DFT results

* chalcopyrite copper indium telluride, Sb-for-In substitution, 1 out of 8: DFT (PBEsol) ΔE_sub 1.46 eV
* VAu₃ (space group P4/nmm, No. 129): r2SCAN+SOC DOS near E_F (about ±0.2 eV) 0.672 states/eV per atom